Computed values

hexagonal Hf3ZrN4 (10-12) (space group P63/mmc, hexagonal) | DFT (PBEsol) | surface energy: 2.19 J/m2
cubic RuTeSe (space group P213, cubic) | HSE06 hybrid DFT | computed least direct gap: 1.33 eV
tetragonal NaIrGe (001) (space group P4/nmm, tetragonal) | r2SCAN meta-GGA | surface energy: 0.26 J/m2
monoclinic Sm2Cr2C3 (space group C2/m, monoclinic) | r2SCAN meta-GGA | bulk modulus: 145 GPa
hexagonal Sc2InSe (space group P63/mmc, hexagonal) | r2SCAN+rVV10 | bulk modulus: 77 GPa
monoclinic NaCdSbS3 (space group C2/c, monoclinic) | r2SCAN+rVV10 | bulk modulus: 29 GPa
monoclinic BiSe2 (space group C2/m, monoclinic) | r2SCAN meta-GGA | holes' distance to the next band at their edge: 0.25 eV
hexagonal Hf2Zr2Al3 (space group P6/mmm, hexagonal) | r2SCAN meta-GGA (remark: −1.08 eV on another face) | adsorption energy of H by r2SCAN: -1.302 eV
tetragonal In4SnBi4 (space group I4/m, tetragonal) | r2SCAN+rVV10 | volume: 28.7 Å³/atom
orthorhombic Hg3Te2S (space group Imm2, orthorhombic), neutral V_Hg defect, Hg-rich | r2SCAN+rVV10 | formation energy: 1.27 eV
hexagonal Ru4Ir3 (space group P63/m, hexagonal) | r2SCAN meta-GGA | bulk modulus: 358 GPa
monoclinic Cu2CdSnTe2S2 (space group C2, monoclinic) | r2SCAN meta-GGA | magnetic moment: 0.00 μB/atom